Calculations on Mo-site Bi in amorphous Mo2C (unweighted average over sites) with r²SCAN (remark: not checked against measurements; a learned potential made the glass; some hops end in hardly any well; some hops differ from the host atom's; only 2 sites gave a value; sites were chosen for an easy hop of the host's atom) yield a vacancy-assisted diffusion activation energy measured from the Mo self-diffusion value (difference of migration barriers, less the binding to the vacancy) of -1.52 eV.